Calculated properties

Crystal & Symmetry & Functional & Shear modulus [GPa] & Young's modulus [GPa] \\
\hline
C3 Ta2 V2 & No. 166 & r2SCAN & 139 & 356 \\
CaTeF6 & Fm-3m & r2SCAN+rVV10 & 22 & 58 \\
NaLiS & P4/nmm & r2SCAN & 26 & 64 \\
Cu1 Ge1 Zr1 & No. 62 & r2SCAN & 79 & 200 \\
ScNi4P2 & P42/mnm & r2SCAN & 81 & 213 \\
KAg & R-3m & r2SCAN+rVV10 & 4 & 10 \\
In2 O7 Ru2 & No. 227 & r2SCAN & 91 & 239 \\
zvyagintsevite (Pd3Pb) & - & r2SCAN & 50 & 134 \\
Zn4Cr3W(P2O7)4 & P1 & r2SCAN+U & 44 & 116 \\
Bi1 S6 Sb3 & No. 11 & r2SCAN+rVV10 & 18 & 45 \\
Au1 Bi1 Ca1 & No. 186 & r2SCAN+rVV10 & 28 & 72 \\
Mg4Te3S & I-42m & r2SCAN+rVV10 & 15 & 40 \\
Sc4Te3S2 & C2/m & r2SCAN & 34 & 84 \\
Au1 Sb3 Zr2 & No. 115 & r2SCAN+rVV10 & 45 & 119 \\
Na1 Nb6 Se2 Te6 & No. 147 & r2SCAN+rVV10 & 46 & 116 \\
Ba4 In1 O8 Sb1 & No. 65 & PBEsol & 50 & 129 \\
zinc molybdate (ZnMoO4) & No. 2 & r2SCAN+U & 27 & 73 \\
Sr3LaNb3O12 & R3 & r2SCAN & 63 & 162 \\
cesium pentatitanate (Cs2Ti5O11) & No. 12 & r2SCAN+U & 23 & 61 \\
Ge16 Ni47 V1 & No. 139 & PBEsol & 97 & 253 \\
NaInGeSe4 & I-4 & r2SCAN+rVV10 & 10 & 26 \\
Y4PtCu3 & Pmm2 & LDA & 26 & 71 \\
Ca7 Mg1 O16 V8 & No. 12 & r2SCAN & 98 & 243 \\
Nowotny phase Nb5Si3N & - & r2SCAN & 129 & 323 \\